antipolar Pbca-ZrO2 with 6.25% of the host cations replaced by zinc and 6.25% by molybdenum, zero stress, one Zr28Zn2Mo2O64 special quasirandom structure (SQS) by r²SCAN+rVV10 => effective coordination number of Zn 5.9, mean bond length of Zn 2.153 Å, effective coordination number of Zr 6.7, mean bond length of Zr 2.143 Å, effective coordination number of Mo 6.4, mean bond length of Mo 1.971 Å